DFT results

| Formula | Space group | Case | Method | Remark | Result |
|---|---|---|---|---|---|
| GaN | - | nearest-neighbor H_i–O_N pair, μ_tot(q = +1) = 1 μB, μ_tot(q = 0) = 0 μB, q = 0 in a metastable atomic configuration | DD-r²SCAN | one charge is never the lowest (negative U); the pair isn't bound at some charges; such values missed their lab check | E_opt (vertical), electron photoionization to the conduction band from charge 0 1.44 eV; photon energy of vertical emission on hole capture at charge 0, if radiative 2.25 eV |
| CoSi2(110) slab with one Nb atom substituted at the Si site 1.9 Å below its Co/Si-terminated surface | - | - | r²SCAN+rVV10 on rescaled rev-vdW-DF2 geometries | the same calculation in rev-vdW-DF2 missed its lab check on pure metals | formation energy of substitutional Nb on the Si site (referenced to the elemental solids) 0.38 eV; segregation energy E_seg with respect to the same type of site at a depth of 3.8 Å (negative if this site is favoured) -0.21 eV |
| single Ar atom inserted into amorphous TiN | - | in one cell, at the most stable site, with nearby atoms Ti 2.68, Ti 2.71, N 2.76, N 2.77, Ti 2.82, Ti 2.89, N 2.93, N 2.94, N 3.06, N 3.07, Ti 3.23, Ti 3.36, Ti 3.37 Å away, without zero-point energy | DFT (r2SCAN) | not checked against measurements; a site's energy may be too low, if the glass itself settled; a most stable site has a host atom moved to another place, and a lower one may have been missed; a learned potential made the glass | ΔE_sol,min per atom (Ar gas reference) 2.66 eV |
| amorphous In-Ga-Zn oxide (In:Ga:Zn = 2:3:1) | - | In atom (bonded to 5 O; 2.89 Å from the defect) at interstitial H (charge +1; as a hydroxyl; nearest metals Ga at 2.3 Å, In at 2.6 Å, In at 2.7 Å, In at 2.9 Å and In at 2.9 Å) | DFT (r2SCAN) | such values missed their lab check, which had only other elements; a learned potential made the glass | nuclear quadrupole interaction constant C_Q(¹¹⁵In) 215 MHz; EFG tensor asymmetry 0.79 |
| MoCl5 on the α-cristobalite SiO2(101) facet with 4.9 F atoms per nm² | - | adsorbed as the whole molecule, 0.61 per square nanometre | HSE06-D3//r²SCAN+rVV10 | not checked against measurements | adsorption energy, defined as E(adsorbate/surface) − E(surface) − E(free adsorbate) -0.59 eV |
| H abstraction from CH3CH2I* forming CH3CHI* and H* on Ru(0001) functionalized with 2.5 acac per nm² | - | 1.59 nm² cell, acac: acetylacetonate | optB88-vdW//rev-vdW-DF2 | not checked against measurements | reaction energy relative to isolated adsorbed species, without coadsorbate interactions 0.81 eV |
| wurtzite ZnO(10-10) bearing 11.9 F per nm² after fluorination | - | C atom (bonded to O and 2 C; one of 2 alike) of intact adsorbed hexafluoroacetylacetone (enol), coverage 0.75 × 10¹⁴ cm⁻² | HSE06 ΔSCF on r²SCAN+rVV10 geometries | its lab check passed, but had no case like this; the surface is metastable, as it has a lower form; at best metastable, as a reacted form is lower; a bond of the surface opens; less sure, as electrons probably drifted into a level that the hole pulls down | C 1s BE (vs. E_vac of the adsorbate-free surface, one-point calibration to experiment) 294.83 eV |
| tetragonal SrTiO3 | - | point defect Ir_Ti, charge 0, spin 1/2, about C1 symmetry, nucleus: O with 1 Ir at 1.95 Å, 1 Ti at 2.00 Å and 3 Sr at 2.65 to 2.77 Å, 1.95 Å from the atom with the most spin | hybrid DFT (HSE06) | some of the distortion may be the host's own | PAW-sphere p spin population of the atom 0.070 electrons |
| amorphous InGaZnO_x (In/Ga/Zn molar ratio 2/1/3) | - | O atom (bonded to 2 Ga and 1 Zn; 3.74 Å from the defect) at an O vacancy holding one H (charge -1; as H on metal; the missing O was bonded to 1 In and 3 Zn; nearest metals In at 1.6 Å, Zn at 2.0 Å, Zn at 2.0 Å, Zn at 2.2 Å and Zn at 3.1 Å) | DFT (r2SCAN) | such values missed their lab check; a learned potential made the glass; it may ionize in a larger cell; metals trap two of the electrons, and in HSE06 such forms are almost never as stable as charge +1 | ¹⁷O QCC (C_Q) 5.29 MHz; EFG tensor asymmetry 0.43 |
| p(2×2) asymmetric-dimer phase of bare Si(100) | - | gain peak (mostly the rock of CH3 bonded to N; the higher in wavenumber of 2 such) in the infrared difference spectrum (after less before, reacting groups only, field normal to the surface, 20 cm-1 line width) of the step HfCp(NMe2)3 → Hf(C5H5)(NMe2)2* + NMe2*, 1.2 nm² per periodic cell | r²SCAN+rVV10 | not checked against measurements; the product may have lower forms | IR intensity gain per cell, expressed as a single line of equal peak height 8.1 km/mol |
| rhombohedral ZnInGaO4 | #160 | point defect Br_O, ordered configuration, O site with Ga_1Zn_3 coordination, +1 charge state | DFT (r2SCAN) | - | Br–Zn distance to the 3 nearest Zn neighbors 2.45 Å; stretching force constant between bromine and each of its 3 nearest zinc atoms 3.8 eV/Å²; minimum bromine–gallium separation r_min 2.56 Å; spring constant for stretching between bromine and the closest gallium atom 2.3 eV/Å² |
| amorphous gallium zinc oxide with an atomic Ga:Zn ratio of 5:1 | - | Ga atom (bonded to 4 O at 1.82 to 1.92 Å), pristine structure from quench run 5 | r²SCAN with semicore states | such values missed their lab check; a learned potential made the glass | C_Q(⁷¹Ga) 20.0 MHz |
| transition state of the gas-phase reaction Hf(CH3O)(MeCp)2(CH3) + SiH(NH2)3 → HfH(MeCp)2(CH3) + Si(NH2)3(OCH3) | - | singlet path; second reactant: a molecular model of a hydride on nitride; surface modeled: silicon nitride | ωB97X-D3(BJ) | - | forming Si–O bond length 2.39 Å; Mayer bond order between the bond-forming Si and O atoms 0.14 |
| HfZrO4 | #7 | nearest-neighbor Sc_Hf–F_O pair, polar orthorhombic phase, Hf and Zr in alternate (001) planes, charge +1, spin 1/2, on the O site with 2 Hf and 1 Zr at a mean 2.11 Å, about C1 symmetry, nucleus: O with 2 Zr at 2.03 to 2.27 Å and 1 Hf at 2.12 Å, 2.56 Å from the atom with the most spin | PBEsol on HSE06 geometries | a lower, rearranged state exists | isotropic part of the ¹⁷O hyperfine tensor -9.34 MHz; ¹⁷O anisotropic HFCC A_aniso (A∥ = A_iso + 2A_aniso) -22.0 MHz; oxygen-17 quadrupole coupling constant (QCC) 1.90 MHz; Voronoi spin population of the atom 0.141 electrons |
| orthorhombic IrSi | #62 | point defect In_Si, chemical-potential range limited by precipitation of the pure elements or by vacancies forming spontaneously, without other compounds as competing phases | RPBE on r²SCAN geometries | not checked against measurements | defect formation energy of dissolved In, Ir-rich chemical potentials, bulk In reference 0.70 eV; defect formation energy of dissolved In, Si-rich chemical potentials, bulk In reference 2.03 eV |
| initially bare TiN(100), after adsorbing 5.6 S per nm² | - | reaction H2S(g) → S(surface) + H2(g), 0.71 nm² cell | RPBE//r²SCAN+rVV10 | not checked against measurements; a rebuilt layer, which a real surface needn't reach | avg. reaction energy, zero to current coverage -0.20 eV |
| interstitial H in amorphous In-Hf oxide (In:Hf = 5:1) | - | - | HISS + transition-state theory with r²SCAN prefactors | a learned potential made the glass; the activation energy is too high, to judge by measurements on In-Ga-Zn oxides | standard deviation over samples of the activation energy of the defect's diffusivity at charge +1, 100 to 400 °C 0.20 eV |
| single-layer MoS2 with an amorphous Al2O3 overlayer | - | Mo atom (bonded to 5 S at 2.36 to 2.38 Å; 2.4 Å from the defect's centre; 3.0 Å into the monolayer MoS2 from the other interface) at an S vacancy (charge 0; 1.6 Å into the monolayer MoS2 from the interface) in a stack | HSE06 ΔSCF on HSE06+D3(BJ) geometries | atoms' shifts narrowly missed their lab check; one small model of the interface | Mo 3d CLS referenced to the mean line inside the monolayer MoS2 without the defect -0.09 eV |
| InP | - | point defect Rh_In, overall spin moment 1 μB when the defect charge is +1, 2 μB when it is 0 | DFT (r2SCAN) | the spin is unsure | mass-weighted structural difference ΔQ = (Σ m_i ΔR_i²)^½ between charge states +1 and 0 2.33 amu^½ Å; max. atomic displacement, +1/0 0.11 Å |
| HfF4(100) | - | reaction Hf(OH)2* + 2 F* → Hf vacancy + HfF2(OH)2(g) at a top Hf atom (originally bonded to 6 F), 1.52 nm² cell | ωB97M-V//r²SCAN+rVV10 | not checked against measurements | energy cost of releasing the etch product from the surface into the gas phase 4.21 eV |
| single Ag adatom at a square-microfacet (A-type) step on the Ir(111) surface | - | - | transition-state theory on RPBE with r²SCAN+rVV10's prefactor | the same calculation in r2SCAN+rVV10 missed its lab check on barriers; only a scale, as the barrier is under 3 kT | rate constant k(100 °C) per path for terrace hops 8.5e+10 s⁻¹; rate constant k(250 °C) per path for terrace hops 1.9e+11 s⁻¹; rate constant k(400 °C) per path for terrace hops 2.9e+11 s⁻¹ |
| reconstructed, unterminated β-Si3N4(0001) slab | - | one impact of a neutral 50 eV Ar atom, incidence angle 0° from the normal, aiming point displaced 0.1 Å from the centre of the widest gap between the outermost atoms, closest approach of the incident line 0.24 Å to N 1.7 Å down and 1.54 Å to Si 1.9 Å down from the top, substrate temperature 0 K, at the moment of largest force on the projectile | PBEsol on r²SCAN geometries | not checked against measurements; one trajectory, not a mean | E_pot relative to the resting slab plus the isolated projectile 11.64 eV |
| 4H-SiC | - | point defect Zn_Si, hexagonal Si site, net spin 2 μB at charge 0 and 1 μB at charge -1, metastable configuration at charges 0 and -1 | HSE06 + one-dimensional multiphonon theory | the spin is unsure; the carrier changes its orbital on the way; from an extrapolated curve; other routes probably dominate; such values missed their lab check badly, and real capture can be far faster | hole capture cross-section σ_p at 300 K via direct multiphonon emission, defect charge q = -1 before capture 4.3e-15 cm²; hole capture cross-section σ_p at 150 K via direct multiphonon emission, defect charge q = -1 before capture 6.1e-15 cm²; hole capture cross-section σ_p at 450 K via direct multiphonon emission, defect charge q = -1 before capture 4.4e-15 cm²; hole capture coefficient C_p at 300 K by direct multiphonon capture, initial charge state -1 3.9e-08 cm³/s; E_a of the hole-capture cross-section σ_p(T) around 300 K (initial charge state q = -1) 0.00 eV |
| amorphous Ga-Zn oxide (Ga:Zn = 1:1) | - | O atom (bonded to 1 Ga and 2 Zn; 2.68 Å from the defect) at interstitial H (charge -1; as H on metal; nearest metals Zn at 1.7 Å, Zn at 1.8 Å, Ga at 3.0 Å, Ga at 3.1 Å and Ga at 3.1 Å) | HSE06 on r²SCAN geometries | such values missed their lab check; a learned potential made the glass; usually not the lowest form at this charge | ¹⁷O QCC (C_Q) 5.53 MHz |